θ-aluminum(III) oxide, aluminum-site silicon paired with aluminum-site silicon, charge -1, spin 1/2, on the Al site with 4 O at a mean 1.77 Å and the Al site with 6 O at a mean 1.93 Å, about Cs symmetry, nucleus: O with 1 Si at 1.70 Å and 2 Al at 1.82 to 1.88 Å, 1.7 Å from the atom with the most spin, mean of 2 alike by r2SCAN on HSE06 geometries (remark: this charge is never the stable one; in a test radical the isotropic part was over 25% off the all-electron value) → ¹⁷O hyperfine coupling (Axx + Ayy + Azz)/3 -101 MHz, ¹⁷O dipolar hyperfine coupling T (A∥ = a_iso + 2T) -12.1 MHz
m-hafnium(IV) oxide, hafnium-site tin paired with the oxygen self-interstitial, charge +1, spin 1/2, about C1 symmetry, nucleus: O with 1 O at 1.37 Å, 2 Hf at 2.16 to 2.26 Å and 1 Sn at 2.40 Å, 1.37 Å from the atom with the most spin by HSE → ¹⁷O hyperfine coupling (Axx + Ayy + Azz)/3 -18.6 MHz, ¹⁷O dipolar hyperfine coupling T (A∥ = a_iso + 2T) -31.3 MHz, ¹⁷O NQCC -15.5 MHz, ηQ 0.25, N↑ − N↓ in the atom's Voronoi cell 0.153 electrons, s-orbital spin population in the atom's PAW sphere 0.003 electrons
monoclinic ZrO2 (P21/c), Mg on Zr's site next to Y on Zr's site, charge 0, spin 1/2, about C1 symmetry, nucleus: O with 1 O at 1.32 Å, 1 Mg at 2.30 Å and 1 Zr at 2.32 Å, with the most spin by PBEsol on HSE06 geometries → ¹⁷O hyperfine coupling (Axx + Ayy + Azz)/3 -17.6 MHz, ¹⁷O dipolar hyperfine coupling T (A∥ = a_iso + 2T) -66.1 MHz, N↑ − N↓ in the atom's Voronoi cell 0.384 electrons